formula & case & method & remark & result \\
\hline
amorphous InGaO_x (In/Ga = 1/1) & O atom (bonded to 3 Ga; 2.54 Å from the defect) at an O vacancy (charge +2; the missing O was bonded to 2 In and 1 Ga; nearest metals In at 2.2 Å, In at 2.2 Å, Ga at 2.3 Å, Ga at 3.5 Å and Ga at 3.5 Å) & r²SCAN & not checked against measurements; a learned potential made the glass; without the cell's charged background, about 0.2 eV higher per unit of positive charge; with the core hole its sign may differ & initial-state O 1s core-level binding energy shift relative to the O average in the defect-free film 1.14 eV; ΔEB(O 1s, initial state) with respect to the same site in the defect-free cell 0.67 eV \\
the third transition state in the aqueous cleavage of the B-O bond of B(OH)2-OSi(OH)3 (a cluster model of borosilicate glass) by HCl & 3 further explicit waters, etchant at 1 mol/L, its parts already together, associative path; at this point: B-O breaks & B3LYP-D4/C-PCM & - & B–O distance to the leaving group 1.985 Å; magnitude of the imaginary wavenumber 219 cm-1 \\